DFT results

Ba4Nb2O9 (space group P-62m) | hybrid DFT (HSE06) | theoretical lowest direct bandgap 4.92 eV | theoretical band-gap energy (incl. SOC) 4.91 eV